DFT results

MS-B86bl gives tetragonal As1 Cu1 O1 Pd1 in P4/nmm a DOS within ~0.2 eV of EF of 0.537 states/eV per atom.
optB88-vdW gives trigonal As2 Bi2 Hf3 Ta1 in P3m1 (constrained to the Hf3ZrBi2As2 lattice) a DOS within ~0.2 eV of EF of 0.393 states/eV per atom.
HSE12s predicts that tetragonal Co5 Si4 W1 in P4/mmm has a DOS within ~0.2 eV of EF of 0.160 states/eV per atom, a degree of spin polarisation around EF of 11.88 % and a highest spin moment of any atom of 1.797 μB.
mBEEF gives hexagonal GdH3 (gadolinium trihydride) in P63/mmc ((0001) in-plane biaxial strain of +2%) a DOS within ~0.2 eV of EF of 0.016 states/eV per atom, a highest spin moment of any atom of 6.846 μB, a strain energy Es of 4.963 meV/atom and an average in-plane stress (tensile positive) of 4.047 GPa.
r2SCAN predicts that hexagonal HfN (hafnium mononitride) in P-62m (remark: doubtful: the average over energy may be far from the value at the Fermi level itself, and can even change the other way) has a DOS within ~0.2 eV of EF of 0.528 states/eV per atom.
r2SCAN gives orthorhombic Cu2 Ni3 Zn3 in Immm (+3% (001) biaxial strain, out-of-plane dimension fixed) a DOS within ~0.2 eV of EF of 0.382 states/eV per atom, a strain energy Es of 24.00 meV/atom and an average in-plane stress (tensile positive) of 10.11 GPa.
PBEsol gives rhombohedral C4 Hf5 O1 in R-3m a DOS within ~0.2 eV of EF of 0.267 states/eV per atom.
SG4 gives Nb2Mo5 in I4/mmm a DOS within ~0.2 eV of EF of 0.539 states/eV per atom.
vdW-DF-cx predicts that hexagonal Mo1 S2 Te2 Ti1 in P-6m2 has a DOS within ~0.2 eV of EF of 0.826 states/eV per atom.
r2SCAN+D3(BJ) gives rhombohedral Ge1 Nb2 Se2 in R-3m a DOS within ~0.2 eV of EF of 0.491 states/eV per atom.
PBEsol predicts that rhombohedral Mo1 N2 Nb1 in R-3m (under an applied pressure of 9 GPa) has a DOS within ~0.2 eV of EF of 0.616 states/eV per atom and a ⟨vF⟩ of 5.713 10⁵ m/s.
LDA gives tetragonal Ni4 Pt1 in I4/m a DOS within ~0.2 eV of EF of 1.564 states/eV per atom, a degree of spin polarisation around EF of -71.21 % and a highest spin moment of any atom of 0.619 μB.
PBEsol predicts that orthorhombic Pd1 Ta4 V1 in Amm2 (uniaxial strain ∥ [100]: +3%) has a DOS within ~0.2 eV of EF of 0.960 states/eV per atom, a strain energy Es of 6.521 meV/atom and an applied uniaxial stress (σ > 0 for tension) of 4.215 GPa.
r2SCAN+rVV10 gives trigonal Mo3 Nb4 V2 in P-3m1 ((0001) in-plane biaxial strain of -2%) a DOS within ~0.2 eV of EF of 1.048 states/eV per atom.
r2SCAN predicts that tetragonal Ag1 Ba1 H1 O1 in P4/nmm has a DOS within ~0.2 eV of EF of 0.087 states/eV per atom.
HSE12s predicts that hexagonal In1 Sr1 in P63/mmc (remark: doubtful) has a DOS within ~0.2 eV of EF of 0.482 states/eV per atom.
PBEsol predicts that orthorhombic Ge1 Ta1 V1 in Imma (uniaxial strain ∥ [100]: -2.4%) has a DOS within ~0.2 eV of EF of 0.706 states/eV per atom, a strain energy Es of 6.237 meV/atom and an applied uniaxial stress (σ > 0 for tension) of -5.770 GPa.
mBEEF gives orthorhombic B1 Pt2 in Pnnm (under an applied pressure of 8 GPa) a DOS within ~0.2 eV of EF of 0.242 states/eV per atom.
PBEsol gives tetragonal WP (tungsten phosphide) in I41md a DOS within ~0.2 eV of EF of 0.529 states/eV per atom and a ⟨vF⟩ of 4.828 10⁵ m/s.
mTASK predicts that orthorhombic Ir4 Li1 Mg1 Sn4 in Pmm2 ((001) in-plane biaxial strain of +1.5%) has a DOS within ~0.2 eV of EF of 0.377 states/eV per atom.
LDA predicts that CaNiN in P4/mmm (+1.6% uniaxial strain along [001]) has a DOS within ~0.2 eV of EF of 0.532 states/eV per atom and a ⟨vF⟩ of 4.313 10⁵ m/s.
WC gives hexagonal InBi (indium bismuthide) in P63/mmc a DOS within ~0.2 eV of EF of 0.577 states/eV per atom and a ⟨vF⟩ of 8.057 10⁵ m/s.
LDA predicts that rhombohedral Fe1 Nb1 O3 in R-3c has a DOS within ~0.2 eV of EF of 0.947 states/eV per atom, a degree of spin polarisation around EF of -85.03 % and a highest spin moment of any atom of 3.177 μB.
r2SCAN gives tetragonal ordered Mg0.25Zn0.75Pt in I4/mmm ((100) in-plane biaxial strain of -1.2%) a DOS within ~0.2 eV of EF of 0.206 states/eV per atom, a strain energy Es of 3.270 meV/atom and an average in-plane stress (tensile positive) of -3.041 GPa.
vdW-DF-cx predicts that tetragonal Fe1 Na1 P1 in P4/nmm (under an applied pressure of 1.5 GPa) has a DOS within ~0.2 eV of EF of 0.435 states/eV per atom.
WC predicts that monoclinic C1 Fe2 La1 Si2 Y1 in Cm (uniaxial strain ∥ [010]: -1.2%) has a DOS within ~0.2 eV of EF of 0.442 states/eV per atom.
PBEsol+SOC predicts that orthorhombic Cu1 O6 Pb1 Pt2 in Cmmm (remark: doubtful: the average over energy may be far from the value at the Fermi level itself, and can even change the other way) has a DOS within ~0.2 eV of EF of 0.514 states/eV per atom.
rev-vdW-DF2 predicts that LuNi3Si2 in P6/mmm (+0.5% biaxial strain in the (0001) plane) has a DOS within ~0.2 eV of EF of 0.663 states/eV per atom.
HSE06 gives orthorhombic Hf3 Nb3 Pt2 in Pmm2 (under uniaxial strain of -4.5% in the [010] direction, other dimensions fixed) a DOS within ~0.2 eV of EF of 0.386 states/eV per atom, a strain energy Es of 44.29 meV/atom and an applied uniaxial stress (σ > 0 for tension) of -18.35 GPa.
AM05 gives rhombohedral Al1 Ni1 O6 Sc2 in R3 a DOS within ~0.2 eV of EF of 0.423 states/eV per atom, a degree of spin polarisation around EF of 99.99 % and a highest spin moment of any atom of 0.725 μB.
PBEsol predicts that tetragonal O2 Y2 Zr1 in I4/mmm has a DOS within ~0.2 eV of EF of 0.995 states/eV per atom, a Hill-averaged shear modulus GH of 32.06 GPa, a Hill Young's modulus EH of 81.49 GPa, a C11 of 119.8 GPa, a C12 of 63.14 GPa and a C13 of 33.66 GPa.
HSEsol predicts that Y2Pt5Si2 in P4/mmm (remark: doubtful) has a DOS within ~0.2 eV of EF of 0.280 states/eV per atom.